First-principles data

Compound, Space group, System, Functional, Remark, Result
IGZO, P2/m, "(V_Ga + Sn_Ga) complex, Ga and Zn ordered in rows, charge -1, spin 1/2, about C1 symmetry, nucleus: Sn with 5 O at 1.94 to 2.06 Å, part of the defect, 4.01 Å from the atom with the most spin", HSE06, this charge is never the stable one, net unpaired spin inside the atomic Voronoi polyhedron 0.000 electrons
gas-phase dissociative ionization e⁻ + Rh(MeCp)(CO)2 → Rh(CO)2 + MeCp⁺ + 2 e⁻, -, -, ωB97M-V//ωB97X-D3(BJ), not checked against measurements; a ground state's spin is unsure, thermodynamic energy threshold E_thr at 0 K 11.69 eV
gas-phase dissociative electron attachment e⁻ + Ti(NH2)(NMe2)2 → Ti(NMe2)2 + NH2⁻, -, -, PBE0-D3(BJ)//ωB97X-D3(BJ), not checked against measurements, thermodynamic energy threshold E_thr at 0 K 3.44 eV
single potassium adatom on an unsupported perfect monolayer of h-BN, -, -, rev-vdW-DF2 on r²SCAN+rVV10 geometries, not checked against measurements, penetration barrier through the sheet from the landing site 10.82 eV
rock-salt TiN, Fm-3m, B on N's site, r2SCAN, not checked against measurements, "trace of the relaxation volume tensor 3.2 Å3; dE_f/dε for biaxial strain in the (001) plane, tension positive -92 meV/%; slope of defect formation energy vs. axial tensile strain, uniaxial stress in the [100] direction -38 meV/%"
dissociative electron capture by gaseous WHCl2 to give WHCl⁻ and atomic chlorine, -, -, CCSD(T)//ωB97X-D3(BJ), not checked against measurements, thermodynamic energy threshold E_thr at 0 K 3.01 eV
face-centered cubic rhodium, -, "(V_Rh + Au_Rh) complex, most stable configuration on the diffusion path", RPBE, the same calculation in PBEsol missed its lab check, "minimum principal component of the elastic dipole tensor (positive = expansive) -2.4 eV; P2, elastic dipole tensor eigenvalue with P1 ≤ P2 ≤ P3 (positive for expansion) -1.4 eV; maximum eigenvalue of the elastic dipole tensor Pij (positive = expansive) -0.8 eV"
gas-phase dissociative electron attachment e⁻ + Al(NMe2)3 → Al(NMe2)2 + NMe2⁻, -, -, PBE0-D3(BJ)//ωB97X-D3(BJ), not checked against measurements, thermodynamic energy threshold E_thr at 0 K 3.35 eV
pseudomorphic Os film on Nb(100), -, -, RPBE, the same calculation in r2SCAN+rVV10 missed its lab check on wetting, "wetting energy per atom for monolayer 1 (relative to unstrained bulk metal, negative if wetting is favorable) -0.11 eV; formation energy per atom of monolayer 2 relative to the unstrained bulk metal 0.96 eV; formation energy per atom of monolayer 3 relative to the unstrained bulk metal 0.94 eV; surface energy change Δγ at 1 ML, with the film metal referenced to its bulk -0.15 J/m²; adsorption energy per atom of the first monolayer, free-atom reference (positive = exothermic) 7.70 eV; subsurface burial energy of the first monolayer, per atom (negative if burial is favored) -0.09 eV"
amorphous indium zinc oxide with an atomic In:Zn ratio of 1:3, -, "O atom (bonded to 3 In and 1 Zn at 2.04 to 2.26 Å), pristine structure from quench run 4", r2SCAN, such values missed their lab check; a learned potential made the glass, ¹⁷O quadrupole coupling C_Q (eQV_zz/h) 2.50 MHz; electric-field-gradient (EFG) asymmetry η 0.62
wurtzite GaN, P63mc, "O on N's site next to interstitial N, in its lowest form at each charge", HSE06, not checked against measurements, "minimum principal component of the elastic dipole tensor for q = 0 (positive = expansive) 7.0 eV; second-largest principal component of the elastic dipole tensor for charge state 0 (positive if the defect expands the lattice) 12.5 eV; P1 in the 0 charge state (elastic dipole principal values ordered P1 ≥ P2 ≥ P3, positive for dilatation of the crystal) 19.2 eV"
β-gallium oxide, -, "(Ga_i + S_O) complex, defect charge +1, 6-fold Ga site (Ga–O 1.94–2.08 Å) and 3-fold O site (O–Ga 1.84–1.94 Å)", r2SCAN, -, net Bader charge of one oxygen atom located 3.1 Å from the centre of the defect -1.29 e; net Bader charge of one oxygen atom located 4.1 Å from the centre of the defect -1.31 e; net Bader charge of one gallium atom located 4.3 Å from the centre of the defect 1.92 e; average Bader charge of 3 Ga atoms 4.4 Å from the defect center 1.90 e; net Bader charge of one oxygen atom located 5.2 Å from the centre of the defect -1.30 e; net Bader charge of one gallium atom located 5.7 Å from the centre of the defect 1.99 e